First-principles data

We ran r²SCAN on a Ga atom (neighbours O at 1.83, 1.83, 1.84 and 1.88 Å; nearest metal Zn at 3.06 Å; 2.4 Å from the defect) at interstitial H (charge +1; as a hydroxyl; nearest metals Ga at 2.4 Å, Zn at 2.5 Å, Zn at 2.5 Å, Zn at 2.6 Å and Zn at 2.8 Å) in amorphous Ga-Zn oxide (Ga:Zn = 1:2) (remark: such values missed their lab check; a learned potential made the glass; includes a lasting rearrangement of the glass) and found that its quadrupole coupling C_Q of ⁷¹Ga is 11.4 MHz and its field-gradient asymmetry η is 0.13.

When the v_N defect in sinoite (disilicon dinitride oxide) (ground-state structure at each charge state q) is calculated with HSE06 (remark: the same atoms are lower as another defect; the supercell may bias an open shell's anisotropy; not checked against measurements), the transition level above the valence band top at a hydrostatic volume change of -1.5% (0/-1) is 3.625 eV, the transition level above the valence band top at a hydrostatic volume change of +1.5% (0/-1) is 3.538 eV, the transition level above the valence band top at +2% biaxial strain in the (001) plane (0/-1) is 3.418 eV, the transition level above the valence band top at -1% strain under uniaxial stress along [100] (0/-1) is 3.615 eV and the transition level above the valence band top at +1% strain under uniaxial stress along [100] (0/-1) is 3.538 eV.

We ran optB88-vdW//rev-vdW-DF2 on CH3CNC adsorbed on Ru(0001) (remark: the same calculation in rev-vdW-DF2 missed its lab check) and found that its formation energy (against CH4(g), NH3(g) and H2(g)) is 3.44 eV.

We ran CCSD(T)//ωB97X-D3(BJ) on the gas-phase DEA reaction InCl3(PH3) + e⁻ → InCl2(PH3)⁻ + Cl (remark: not checked against measurements) and found that its thermochemical threshold energy at 0 K is 0.87 eV.

When a perovskite (SrTiO3)_4 cell with 1 O missing and Na occupying 2 of the Sr positions (most stable configuration found, fully relaxed, monoclinic Cm, pseudocubic a ≤ b ≤ c) is calculated with r2SCAN+rVV10 (remark: not checked against measurements; omits the quantum motion that keeps real SrTiO3 non-polar; includes local shifts around the defects), the mean polar displacement of Ti along a is 0.000 Å, the mean polar displacement of Ti along b is 0.163 Å, the mean polar displacement of Ti along c is 0.120 Å and the ionic polarization from formal charges is 26.2 μC/cm².

We ran PBEsol on r2SCAN geometries on Tl_Al at the (10-10) IDB* inversion domain boundary in AlN (aluminum nitride) [P63mc] (q = 0) (remark: not checked against measurements) and found that its segregation energy (on the site nearest the fault plane, negative if bound) is 0.078 eV and its segregation energy (on the lowest site near the fault, negative if bound) is -0.005 eV.

When the v_As defect in zinc-blende gallium arsenide (μ_tot(q = +1) = 0 μB, μ_tot(q = 0) = 1 μB) is calculated with r²SCAN (remark: one charge is never the lowest (negative U); such values missed their lab check), the emission width at 0 K (hole capture at charge 0) is 0.12 eV.

We ran B2GP-PLYP-D3(BJ)//ωB97X-D3(BJ) on the gas-phase dissociative ionization e⁻ + GeMe3F → GeMe3⁺ + F + 2 e⁻ (remark: not checked against measurements) and found that its thermochemical threshold energy at 0 K is 12.01 eV.

We ran TASK on r2SCAN+rVV10 geometries on 2H-WS2 (P63/mmc) with N on 6.25% of the S sites (2.3×10²¹ cm⁻³) (bulk layered crystal, periodic array of neutral dopants, at the undoped r2SCAN+rVV10 lattice, no spin-orbit coupling) (remark: not checked against measurements; its carriers are neither clearly free nor bound) and found that its energy of the conduction valley at 0.25 of the way from K to H relative to the band edge (undoped host) is 0.023 eV and its change on doping in the energy of the conduction valley at 0.25 of the way from K to H relative to the band edge is -0.260 eV.

We ran HSE06 on r2SCAN geometries on an O atom (bonded to 1 Ga and 3 Zn; 2.91 Å from the defect) at an O vacancy holding one H (charge -1; as H on metal; the missing O was bonded to 2 Ga and 1 Zn; nearest metals Ga at 1.7 Å, Zn at 1.8 Å, Ga at 2.5 Å, Zn at 3.1 Å and Zn at 3.3 Å) in a-Ga-Zn-O (cation ratio Ga:Zn = 1:5) (remark: such values missed their lab check; a learned potential made the glass; metals trap two of the electrons, and in HSE06 such forms are almost never as stable as charge +1) and found that its quadrupole coupling C_Q of ¹⁷O is 2.73 MHz.

When a 4-atom Ta cluster on hydroxylated α-Al2O3(0001), with 15.3 bridging OH per nm² (lowest form found, unreacted with the surface) is calculated with r2SCAN+rVV10 (remark: this method missed its lab check; rests on an intact structure that is metastable against reacting with the surface), the binding energy per atom against isolated adatoms (positive if bound) is 3.15 eV, the energy to detach one atom as an isolated adatom is 5.08 eV, the energy per atom relative to the bulk metal is 3.65 eV, the binding energy per atom against free atoms (positive if bound) is 4.65 eV and the energy to split into adsorbed clusters of 2 and 2 atoms is 5.91 eV.

When the 24 Ga atoms in low-density non-crystalline InGaZnO4 (mass density 5.24 g/cm³) (no defects, quench #4) is calculated with r²SCAN (remark: not checked against measurements; a learned potential made the glass), the mean initial-state Ga 1s binding-energy shift (of the 22 bonded to 4 O, relative to the mean of all) is 0.01 eV.

We ran r²SCAN on wurtzite GaN with Fe on 25% of the cation sites (stress-free, one quasi-random Ga36Fe12N48 cell, single domain) (remark: not checked against measurements; the gap is narrow, which makes responses unsure; an electronic state is unsure) and found that its piezoelectric constant e33 is 0.75 C/m², its piezoelectric constant e31 is -0.38 C/m², its piezoelectric constant e15 is -0.21 C/m² and its piezoelectric constant e31,f of a clamped film is -0.62 C/m².

We ran r2SCAN+rVV10 on the reaction Si-N + H2O → Si-OH + H-N of one molecule with one Si-N bond in amorphous hydrogenated silicon-rich nitride (SiN:H) with 13 atomic percent hydrogen (simulation cell Si52N56H16) (at one 1.75 Å bond picked as typical, with the attacked Si bonded to 1 H and 3 N, and the leaving N to 3 Si at angles of 108° and 125° to the bond, in the product) (remark: the glass is a bond-switching model; the attacked bond doesn't fully break) and found that its Bader charge of the attacked Si is 3.06 e, its Bader charge of the leaving N is -2.03 e, its Bader charge of the molecule's O is -1.41 e and its Bader charge of the transferred H is 0.45 e.

We ran PBEsol on r2SCAN geometries on the Ru_Al defect in Ta2AlC [P63/mmc] (remark: not checked against measurements) and found that its solution energy (against bulk Ru and bulk Al) is 1.01 eV.

We ran HSE06 on r2SCAN geometries on an In atom (bonded to 6 O at 2.09 to 2.31 Å) in amorphous 3:1:1 indium-gallium-zinc oxide (no defects, quench #4) (remark: such values missed their lab check, which had only other elements; a learned potential made the glass; the sign means little, as η is near 1) and found that its quadrupole coupling C_Q of ¹¹⁵In is 200 MHz.

We ran r²SCAN on the Σ83 (735)[11-2] symmetric tilt grain boundary in bcc Mo (remark: not checked against measurements) and found that its work of separation to the crystal's plain, relaxed faces is 4.45 J/m² and its work of cleaving the perfect crystal on the boundary's planes is 6.55 J/m².

We ran r2SCAN+rVV10 with PBEsol's Born charges and ε∞ on perovskite-phase SrTiO3 with La occupying 1 of the Sr sites and Al occupying 1 of the Ti sites in 4 formula units (lowest arrangement found, (111) film at +2% biaxial strain, space group P1, pseudocubic axes a ≤ b ≤ c, single domain at 0 K and fixed strain) (remark: this method missed its lab check; functionals disagree on how polar it is; for one orientation of the dopants; seems to include a switch that may be irreversible; the cell is polar, so this may be a frozen ferroelectric's response; r2SCAN+rVV10 missed a lab check of how strain shifts anatase's soft mode; omits the quantum motion that keeps real SrTiO3 non-polar) and found that its polarization induced by 1 MV/cm (normal to the film, in the softer sense) is 14.28 μC/cm² and its energy density stored at 1 MV/cm (normal to the film, in the softer sense) is 5.50 J/cm³.

When the gas-phase reaction GaBr3(NHMe2) → GaBr3 + HNMe2 is calculated with a collision-limit estimate on ωB97M-V//PBE0-D3(BJ) (remark: not checked against measurements), the log10 of an upper bound on the high-pressure rate constant in s⁻¹ (200 °C) is 2.2, the log10 of an upper bound on the high-pressure rate constant in s⁻¹ (300 °C) is 5.1 and the log10 of an upper bound on the high-pressure rate constant in s⁻¹ (400 °C) is 7.1.

When gaseous LaBr (name: lanthanum monobromide) is calculated with ωB97M-V//ωB97X-D3(BJ), the La 5d share of the extra electron's orbital in the relaxed anion is 80 %, the La 6s share of the extra electron's orbital in the relaxed anion is 11 %, the share of the extra electron's orbital in the relaxed anion that lies outside the free atoms' occupied shells is 8 % and the root-mean-square radius of the extra electron's orbital in the relaxed anion is 2.0 Å.

We ran B3LYP-D4/C-PCM with no outer waters on aqueous [Ru(C2H7O7P2)(H2O)5]²⁺ (octahedral, doublet, ligand bound by 1 phosphoryl O, protonated at alcohol O and phosphoryl O ×3; ligand, in any protonation state: 1-hydroxyethane-1,1-diphosphonate) and found that its bond length from Ru to the ligand's phosphoryl O is 1.996 Å, its shortest bond length from Ru to water is 2.033 Å and its longest bond length from Ru to water is 2.088 Å.

We ran transition-state theory on optB88-vdW//r2SCAN+rVV10 on the reaction O-H* + RuCp2 → O-Ru(C5H5)* + CpH (RuCp2 = bis(cyclopentadienyl)ruthenium) on TiN(111), with a full layer of O in the places of the next N, and H on one O in three (0.93 nm² cell, gas at 10 Pa) (remark: r2SCAN+rVV10 missed its lab check on sticking probabilities; the path was followed in a higher electronic state) and found that its log10 of the net rate per site in s⁻¹, ignoring competing reactions (150 °C) is -14.1, its log10 of the net rate per site in s⁻¹, ignoring competing reactions (250 °C) is -11.3, its log10 of the net rate per site in s⁻¹, ignoring competing reactions (350 °C) is -9.4 and its log10 of the net rate per site in s⁻¹, ignoring competing reactions (450 °C) is -8.0.

We ran ωB97M-V/SMD//B3LYP-D4 on the aqueous oxidation of the Si-Si bond of Si(SiH3)(PH2)(OH)-SiH3 (a cluster model of silicon with phosphorus) by H2O2 (3 further explicit waters, etchant at 1 mol/L, multistep oxidation) (remark: this method missed its lab check) and found that its Gibbs energy of the reactant complex relative to the separated reactants (25 °C) is 26.9 kJ/mol, its Gibbs energy of the first transition state relative to the separated reactants (Si-O forms and 2 H transfers, 25 °C) is 110.3 kJ/mol, its Gibbs energy of the intermediate relative to the separated reactants (adduct, 25 °C) is 78.4 kJ/mol, its Gibbs energy of the second transition state relative to the separated reactants (Si-O forms, Si-Si breaks, O-O breaks and 2 H transfers, 25 °C) is 91.8 kJ/mol and its Gibbs energy of the product complex relative to the separated reactants (25 °C) is -509.4 kJ/mol.

When interstitial vanadium (V, which isn't a vacancy) in diamond cubic Si [Fd-3m] (charge 0, spin 5/2, about Td symmetry, nucleus: V with 10 Si at 2.49 to 2.73 Å, part of the defect and with the most spin) is calculated with PBEsol on HSE06 geometries (remark: the ground state is unsure), the net spin on the atom (in its Voronoi cell) is 2.213 electrons.